Calculated properties

Task: estimate the PBEsol result for Mg-Hf co-doped wurtzite AlN with 8.33% Mg and 8.33% Hf on the cation sites (film orientation (0001), +1% biaxial strain, single quasi-random Al₄₀Mg₄Hf₄N₄₈ supercell, mono-domain) (remark: not checked against measurements).
Answer: piezoelectric tensor element e33 2.27 C/m2, piezoelectric tensor element e31 -0.66 C/m2, piezoelectric tensor element e15 -0.26 C/m2 and e31,eff of a substrate-clamped thin film -1.69 C/m2

Task: estimate the r²SCAN-D4//ωB97X-D3(BJ) result for gaseous CoI(CO)3 (name: tricarbonyliodocobalt) (remark: not checked against measurements; probably a little low, as the bonds to iodine come out too short).
Answer: anion VDE 2.78 eV

Q: What does B2GP-PLYP-D3(BJ)//ωB97X-D3(BJ) give for the gas-phase ion-pair formation e⁻ + Nb(NtBu)H2 → NbH2⁻ + NtBu⁺ (rearranged) + e⁻ (remark: not checked against measurements; the double hybrid and the other functionals disagree)?
A: The minimum energy thermochemically required for the reaction at 0 K is 11.18 eV.

Q: What does rev-vdW-DF2 give for the reaction C2H4* + O* → CH2CH* + OH* on Ru(0001)?
A: The carbon-hydrogen distance in the activated complex (bond being broken) is 1.51 Å, the H-O bond length in the transition state (forming bond) is 1.28 Å, the magnitude of the TS imaginary frequency with the slab atoms held fixed is 1571 cm⁻¹, the net atomic Bader charges summed over the adsorbate in the transition state is -1.03 e and the zero-point energy correction to the forward activation energy is -0.15 eV.

Task: estimate the PBE0-D3(BJ)//ωB97X-D3(BJ) result for the gas-phase reaction Ru(C2H5)Cp(CO) + Si(CH3)(OSiH3)3 → Ru(Si(OSiH3)3)(C2H5)(CH3)Cp(CO) (second reactant: a molecular model of a methyl; surface modeled: a low-k organosilicate) (remark: not checked against measurements; another of the model's groups binds in the highest saddle, which may lie too low; part of the path wasn't followed, so the barrier may be higher).
Answer: enthalpy of activation at 298 K (singlet pathway, from separated reactants) 63.3 kJ/mol

Task: estimate the r2SCAN result for N in an interstitial position in AlIr (Pm3̄m) (minimum-energy nitrogen site excluding zero-point vibrations, neighbors: 4 Al, 2 Ir) (remark: the real crystal is probably full of vacancies, unlike this ideal one).
Answer: smallest ħω of the three localized N modes in a rigid host lattice 56 meV, second-lowest of the three local vibrational mode energies of N (host atoms fixed) 71 meV and vibrational quantum hν of N in a rigid host (stiffest of three modes) 107 meV

Task: estimate the r²SCAN+rVV10 result for the band of the Si-O stretch of OH bonded to Si (mixed with the bend of OH bonded to Si; motion of the slab's own bonds; 5 modes per cell) at the reacting site before the step O-H* + HfBr4 → O-HfBr3* + HBr on Q³ α-cristobalite SiO₂(101) surface (4.9 SiOH nm⁻²) (A_cell = 1.6 nm²) (remark: not checked against measurements).
Answer: IR band intensity per simulation cell (electric field along the surface normal) 540 km/mol

Q: What does r²SCAN on HSE06 geometries give for the complex formed by an In-site vacancy and substitutional Ti on the In site in bixbyite indium oxide (charge -1, spin 1/2, on the In site with 6 O at a mean 2.18 Å and the In site with 6 O at a mean 2.19 Å, about C1 symmetry, nucleus: O with 4 In at 2.17 to 2.25 Å, 2.72 Å from the atom with the most spin) (remark: this charge is never the stable one; in a test radical the isotropic part was over 25% off the all-electron value)?
A: The ¹⁷O isotropic hyperfine coupling constant is -5.32 MHz and the ¹⁷O anisotropic hfi parameter (A∥ − a)/2 is -9.94 MHz.

Q: What does r²SCAN+rVV10 give for MgCp2 adsorbed on bare θ-TaN(0001), ending in Ta (molecular adsorbate, areal density 1.12 nm⁻²) (remark: partly dissociated, with a bond stretched by over 18%; the surface is metastable, as it has a lower form; at best metastable, as a reacted form is lower in r2SCAN+rVV10)?
A: The E_def,surf is 0.38 eV, the molecular deformation energy on adsorption is 5.83 eV, the interaction energy of the deformed adsorbate and surface is -9.88 eV and the E_ads,nl (nonlocal dispersion part of the adsorption energy) is -1.04 eV.

Q: What does r²SCAN + Boltzmann transport with a constant mean free path give for Ge₄Na₃Pt₄ (I4̄3m) (at the r2SCAN equilibrium geometry) (remark: this method missed its lab check)?
A: The 1/(e·abs(mean RH)) at 295 K is 2.67 ×10²² cm⁻³ and the Hall mobility μH at 295 K per nanometer of mean free path is 0.948 cm²/(V s).

Q: What does LAK on r²SCAN geometries give for an O atom (neighbours Ga at 1.91 Å (which has 4 O), Zn at 2.04 Å (4 O), In at 2.19 Å (5 O), In at 2.40 Å (4 O); 2.81 Å from the defect) at interstitial H (charge -1; as H on metal; nearest metals In at 1.8 Å, Ga at 2.7 Å, Zn at 2.8 Å, Ga at 3.1 Å and In at 3.3 Å) in amorphous InGaZnO4 of low density (4.75 g/cm³) (remark: such values missed their lab check; a learned potential made the glass; usually not the lowest form at this charge)?
A: The oxygen-17 quadrupolar coupling C_Q is -2.76 MHz and the quadrupolar asymmetry is 0.63.

Q: What does ωB97M-V//ωB97X-D3(BJ) give for gaseous GeO (name: germanium monoxide)?
A: The multiplicity of the electronic ground state is 1.

Task: estimate the r2SCAN result for Mn at the Σ19 (116) symmetric tilt grain boundary about [11̄0] in bcc Mo (solute replacing Mo at 0.9 Å from the GB plane, coverage of 1 atom per 0.61 nm²) (remark: this method missed its lab check).
Answer: segregation energy relative to a substitutional site in bulk Mo (negative = favorable segregation) -0.59 eV

Task: estimate the scalar-relativistic PBE0 result for an isolated neutral He–Ge atom pair (head-on approach along the lowest potential curve found, at the stated c.m. energy) (remark: not checked against measurements).
Answer: apsis of the collision at 1 eV 1.607 Å, apsis of the collision at 3 eV 1.329 Å, apsis of the collision at 10 eV 1.051 Å, apsis of the collision at 30 eV 0.820 Å, apsis of the collision at 100 eV 0.579 Å and apsis of the collision at 300 eV 0.3809 Å

Task: estimate the r2SCAN result for amorphous In-Ga-Zn oxide (In:Ga:Zn = 1:3:2) (remark: a learned potential made the glass).
Answer: mean Bader charge per In atom 1.95 e, mean Bader charge per Ga atom 1.95 e, mean Bader charge per Zn atom 1.33 e and mean Bader charge per O atom -1.31 e

Task: estimate the ωB97M-V/SMD//B3LYP-D4 result for H₃PO₄ + Te(GeH₃)(GeH₂OH) → P(O)(OH)₂(OGeH₂OH) + TeH(GeH₃) (in water) (pure water as a continuum only, non-dissociated solutes at 1 mol/L) (remark: checked against only a few measurements).
Answer: ΔrG(25 °C) 10.1 kJ/mol and electronic energy change of the reaction 13.7 kJ/mol

Task: estimate the PBE0-D3(BJ)/SMD//B3LYP-D4 result for the aqueous cleavage of the Si-N bond of Si(NHSiH3)(OH)2-NHSiH3 (a cluster model of silicon nitride) by water (3 further explicit waters, in pure water, an alternative to the lowest path found, associative path) (remark: this method missed its lab check; ωB97M-V's Si-N barriers are far below those from measured etch rates).
Answer: overall free-energy barrier ΔG‡ (25 °C, largest climb from the reactants or any earlier minimum) 93.7 kJ/mol

Q: What does r2SCAN give for Ni_Al at the (110) APB in ruthenium aluminide (Pm3̄m) (fault vector 1/2[11̄1], slid laterally off the ideal configuration) (remark: not checked against measurements)?
A: The segregation energy at the site closest to the fault plane (negative = bound) is -0.207 eV.

Task: estimate the r2SCAN result for diffusion of the As interstitial or interstitialcy along the Σ19 (331)[1-10] symmetric tilt grain boundary in diamond-cubic Si (charge 0) (remark: not checked against measurements; may depend on the cell's width).
Answer: migration barrier along [116̄] 2.50 eV, minimum migration barrier over directions, relative to the bulk value 0.53 eV and migration barrier in the easiest direction minus the bulk's, plus the segregation energy -1.47 eV

Task: estimate the rev-vdW-DF2 result for F_Si in TaSi₂(101̄2) (Si-terminated, top-plane site) (structural relaxation displaces fluorine from the site) (remark: this method missed its lab check on pure metals).
Answer: formation energy of substitutional F on the Si site relative to HF(g) − 1/2 H₂(g) and Si(s) -0.51 eV and E_seg (vs. equivalent site 4.2 Å deep, negative when this site is preferred) -3.45 eV

Q: What does r²SCAN+rVV10 give for HfO₂ (amorphous, initially bare) after O → S substitution at 0.8 nm⁻² (A = 1.20 nm² per surface cell) (remark: from a provisional projection; one patch of a glass that a learned potential made)?
A: The back-bond strength as mean ICOHP before modification, Hf–O bonds that stay intact at surface Hf bonding to 1 added S is -4.80 eV and the mean ICOHP of remaining hafnium–oxygen back bonds after the modification at surface Hf attached to 1 added S is -4.84 eV.

Q: What does r²SCAN+rVV10 give for the reaction Si-H + HCl → Si-Cl + H2 of one molecule with one Si-H bond in a-SiCN:H with 39 at.% H (modeled as Si₃₆N₂₂C₂₈H₅₄) (at one 1.49 Å bond picked as typical, with the attacked Si bonded to 2 H and 2 C, and the leaving H to 1 Si, before the molecule comes) (remark: the glass is a bond-switching model)?
A: The Bader charge on Si at the site of attack is 2.70 e and the Bader effective charge of the departing H atom is -0.67 e.

Task: estimate the a collision-limit estimate on PBE0-D3(BJ) with Lindemann falloff result for the gas-phase reaction Al(CH3)BrCl → Al(CH3)Cl + Br (remark: not checked against measurements).
Answer: log10 of the upper-bound first-order rate constant (s⁻¹) at 300 °C under 100 Pa of N₂ -21.4

Q: What does ωB97M-V//ωB97X-D3(BJ) give for gaseous Si(vinyl)Cl3 (name: trichloro(vinyl)silane) (remark: not checked against measurements)?
A: The vertical ionization energy is 10.78 eV, the AIE is 10.10 eV, the electron affinity (adiabatic) is 0.31 eV and the anion VDE is 2.44 eV.

Task: estimate the HSE06 on r²SCAN geometries result for 3C-SiC (space group F-43m) doped with 1.5×10²¹ cm⁻³ Bi occupying 3.12% of the Si sites (periodically doped with neutral impurities, r2SCAN cell parameters from before doping, excluding SOC) (remark: this method missed its lab check).
Answer: Fermi level with the valence band maximum set to zero 2.844 eV, m*e,opt 0.365 mₑ and unscreened Drude plasma energy 2.39 eV

Task: estimate the r²SCAN-D4//PBE0-D3(BJ) result for gaseous Ni(dmamp)2 (dmamp: 1-dimethylamino-2-methyl-2-propoxo) (remark: a ground state's spin is unsure; the program warned about an electronic state).
Answer: singlet–triplet splitting, ET − ES 24.3 kJ/mol

Task: estimate the rev-vdW-DF2 result for cyclo[CCHCHCHCH] adsorbed on Rh(211) (remark: this method missed its lab check).
Answer: formation energy referenced to gas-phase CH₄ and H₂ 4.16 eV

Q: What does RPBE//rev-vdW-DF2 give for the reaction WH2Cp2* + O* → WH2(cyclo[CCHCHCHCH])(Cp)* + OH* on W(110) (remark: this method puts whole depositions too far uphill)?
A: The reaction energy with each species adsorbed separately is 0.46 eV.

Q: What does HSE06 give for substitutional Be on the Pb site in lead zirconate (Pbam) (at the 4g position with 4 O nearest neighbors at 2.50 Å on average) (remark: a charge may not be stable; a lower state may be missing; the host's gap is unsure)?
A: The E(0/2-) - E_VBM is 3.74 eV and the E_CBM - E(0/2-) is 0.14 eV.

Task: estimate the r²SCAN+rVV10 result for one Cr atom adsorbed on free-standing monolayer h-BN with a six-atom (one-ring) hole whose 6 rim atoms are each capped by one H (at the energy maximum along the penetration reaction coordinate).
Answer: distance from the sheet's mid-plane 0.39 Å, Bader charge on the Cr atom 0.63 e, Cr magnetic moment (Hirshfeld) 4.72 Bohr magnetons, net spin moment 6 Bohr magnetons, shortest Cr-H distance 1.81 Å and shortest Cr-N distance 2.30 Å

Q: What does ωB97M-V/SMD//B3LYP-D4 give for hydrolytic Si–O bond scission by water alone in aqueous Si(OH)₃-OHf(OH)₃ (a molecular model of hafnium silicate) (in pure water, 3 extra waters treated explicitly, associative pathway other than the most favorable one found) (remark: this method missed its lab check; the metal has fewer neighbors than in many solids, so may react far more easily than its film; the metal may hold too few waters; forms with a further bridge, which can be much lower, were left out)?
A: The overall free-energy barrier ΔG‡ (25 °C, largest climb from the reactants or any earlier minimum) is 84.9 kJ/mol.

Task: estimate the RPBE + dilute-defect thermodynamics result for Al on the Ca site in Al₂Ca (Fd3̄m) (remark: not checked against measurements).
Answer: effective defect formation energy in the stoichiometric compound at low temperature 1.20 eV